First-principles data

WC run on NiAuAg3In in P-6m2 (remark: doubtful: it includes the strain energy of another functional's geometry) finished: E_form = 0.06 eV/atom
r²SCAN run on Ti₂Al₂O₇ in C2/m finished: E_form = -3.21 eV/atom
PBEsol run on TaAuLi₂Se₂S₂ in Fmm2 finished: E_form = -0.75 eV/atom
r2SCAN+D3(BJ) run on Mo₂WTaSe₈ in Imm2 finished: E_form = -0.75 eV/atom
LDA run on ordered Tl₂CTe₂.₅Se₀.₅ in C2 (remark: doubtful: it includes the strain energy of another functional's geometry) finished: E_form = 0.39 eV/atom
PBEsol run on Fe₅Ti in F4̄3m finished: E_form = -0.13 eV/atom
PBEsol run on ordered Cd₀.₈Zn₀.₂Se₀.₂Te₀.₈ in R3m finished: E_form = -0.40 eV/atom
PBEsol run on Cd₅MgS₅Se in P3m1 finished: E_form = -0.74 eV/atom